Calculated properties

When SiH4 adsorbed on OH-terminated amorphous HfO2 (6.7 OH nm⁻²) (1.19 nm² slab cell, gas phase at 10 Pa) is calculated with transition-state theory on rev-vdW-DF2//r2SCAN+rVV10 (remark: not checked against measurements; one patch of a glass that a learned potential made), the log10(θ) at adsorption-desorption equilibrium for the intact molecule, 250 °C, reactions ignored is -7.6.
We ran transition-state theory on rev-vdW-DF2//r2SCAN+rVV10 on HfCl4 adsorbed on a full inhibitor layer of ethanethiol (bound by EtSH → C2H5S* + ½ H2; 6.1 per nm²), less one molecule per cell, on pristine Cu(111) (1.48 nm² slab cell, gas phase at 10 Pa) (remark: not checked against measurements; the inhibitors move aside, over an unknown barrier; with estimated vibrations) and found that its log10(θ) at adsorption-desorption equilibrium for the intact molecule, 250 °C, reactions ignored is -5.2.
When RuO4 adsorbed on a full inhibitor layer of methanesulfonic acid (bound by MeSO3H → CH3SO3* + ½ H2; 5.7 per nm²), less one molecule per cell, on pristine Ru(0001) (1.57 nm² slab cell, gas phase at 10 Pa) is calculated with transition-state theory on rev-vdW-DF2//r2SCAN+rVV10 (remark: not checked against measurements; its electronic state is in doubt; with estimated vibrations), the log10(θ) at adsorption-desorption equilibrium for the intact molecule, 250 °C, reactions ignored is 0.0.
We ran transition-state theory on optB88-vdW//r2SCAN+rVV10 on MoO2Cl2 adsorbed on a full inhibitor layer of methanethiol (bound by MeSH → CH3S* + ½ H2; 7.8 per nm²) on pristine Mo(110) (1.54 nm² slab cell, gas phase at 10 Pa) (remark: not checked against measurements; the adsorbed precursor is ionized, so this holds only at about one per cell; with estimated vibrations) and found that its log10(θ) at adsorption-desorption equilibrium for the intact molecule, 400 °C, reactions ignored is -4.8.
We ran transition-state theory on r2SCAN+rVV10 on bis(tert-butylimido)bis(dimethylamido)molybdenum adsorbed on a full inhibitor layer of aniline (bound by aniline → C6H6N* + ½ H2; 4.5 per nm²), less one molecule per cell, on bare TiN(100) (1.78 nm² cell, gas at 10 Pa) (remark: not checked against measurements; with estimated vibrations) and found that its log10(θ) at adsorption-desorption equilibrium for the intact molecule, 250 °C, reactions ignored is -9.6.
We ran transition-state theory on rev-vdW-DF2//r2SCAN+rVV10 on HfCl4 adsorbed on a full inhibitor layer of 1-hexene (bound by BuCHCH2 → C6H11* + ½ H2; 3.4 per nm²), less one molecule per cell, on bare W(110) (1.48 nm² cell, gas at 10 Pa) (remark: not checked against measurements; it binds more strongly between the inhibitors; rates may be too high at low temperature; with estimated vibrations) and found that its log10(θ) at adsorption-desorption equilibrium for the intact molecule, 250 °C, reactions ignored is -8.1.
We ran transition-state theory on r2SCAN+rVV10 on MoF6 adsorbed on a full inhibitor layer of butylphosphonic acid (bound by BuPO3H2 + OH* → PC4H10O3* + H2O; 3.4 per nm²) on OH-terminated amorphous SiO2 (4.1 OH nm⁻²) (1.45 nm² slab cell, gas phase at 10 Pa) (remark: not checked against measurements; one patch of a glass that a learned potential made; the slab has a lower form; with estimated vibrations) and found that its log10(θ) at adsorption-desorption equilibrium for the intact molecule, 400 °C, reactions ignored is -6.1.
When H2 adsorbed on amorphous Al2O3 with 7.2 OH per square nanometre, following O-H* + MoOCl4 → O-MoOCl3* + HCl (1.11 nm² slab cell, gas phase at 10 Pa) is calculated with transition-state theory on HSE06-D3(BJ)//r2SCAN+rVV10 (remark: not checked against measurements; one patch of a glass that a learned potential made; the slab has a lower form), the log10(θ) at adsorption-desorption equilibrium for the intact molecule, 250 °C, reactions ignored is -8.0.
We ran transition-state theory on rev-vdW-DF2//r2SCAN+rVV10 on (cyclopentadienyl)trimethoxohafnium adsorbed on a full inhibitor layer of acetic acid (bound by AcOH + NH2* → C2H3O2* + NH3; 4.3 per nm²) on NH2/NH-terminated amorphous Si3N4 (4.3 NH2/nm², 4.3 NH/nm²) (1.16 nm² slab cell, gas phase at 10 Pa) (remark: not checked against measurements; one patch of a glass that a learned potential made; the slab has a lower form; with estimated vibrations) and found that its log10(θ) at adsorption-desorption equilibrium for the intact molecule, 250 °C, reactions ignored is -14.6.
When tetrakis(dimethylamido)hafnium adsorbed on clean NiAl (110) facet (0.92 nm² slab cell, gas phase at 10 Pa) is calculated with transition-state theory on optB88-vdW//r2SCAN+rVV10 (remark: not checked against measurements; crowded by its periodic images), the log10(θ) at adsorption-desorption equilibrium for the intact molecule, 250 °C, reactions ignored is 0.0.